## Li2HgSiS3Se [P1]
SCAN0 results
remark: doubtful: it includes the strain energy of another functional's geometry
relative energy vs. the Cm ordering with 67% heteroatomic pairs: -3.978 meV atom⁻¹

## MgHgZn2TeSe3 [Cc]
HSE12s results
remark: doubtful: it includes the strain energy of another functional's geometry
relative energy vs. the Cm ordering with 67% heteroatomic pairs: -1.425 meV atom⁻¹

## SnCdAg2STe3 [Cc]
hybrid DFT (HSE06) results
relative energy vs. the Cm ordering with 67% heteroatomic pairs: 1.176 meV atom⁻¹

## Cs3PSeS2 [Cc]
DFT (PBEsol) results
relative energy vs. the Cm ordering with 67% heteroatomic pairs: -0.873 meV atom⁻¹

## HgCu2SiSeTe3 [Cm], Cm order with 50% unlike pairs
PET-MAD-S 1.6 (machine-learned potential) results
relative energy vs. the Cm ordering with 67% heteroatomic pairs: 75.30 meV atom⁻¹

## CdZn2HgSe3Te [Cm], Cm order with 50% unlike pairs
DFT (PBEsol) results
relative energy vs. the Cm ordering with 67% heteroatomic pairs: 6.927 meV atom⁻¹

## ZnCu2SiSSe3 [P1]
PET-OMAD-S (machine-learned potential) results
relative energy vs. the Cm ordering with 67% heteroatomic pairs: -3.679 meV atom⁻¹

## CdCu2GeSeS3 [Cm], Cm order with 50% unlike pairs
MACE-MPA-0 (machine-learned potential) results
relative energy vs. the Cm ordering with 67% heteroatomic pairs: 18.18 meV atom⁻¹

## HgLi2SiSSe3 [P1], P1 order with 50% unlike pairs
hybrid DFT (HSE06) results
relative energy vs. the Cm ordering with 67% heteroatomic pairs: 8.298 meV atom⁻¹

## Cu2MgSiSSe3 [Cm], Cm order with 50% unlike pairs
hybrid DFT (HSE06) results
relative energy vs. the Cm ordering with 67% heteroatomic pairs: 18.23 meV atom⁻¹